Simulation summary

With DFT (PBEsol), we obtain for In4Pd6SnPb intermetallic (space group C2/m) ((100) plane strained biaxially by -0.5%) a density of states N(E) averaged over approximately E_F ± 0.4 eV of 0.318 states/eV per atom, a strain energy of 0.455 meV atom⁻¹ and an average of the two in-plane principal stresses (tension taken as positive) of -0.789 GPa.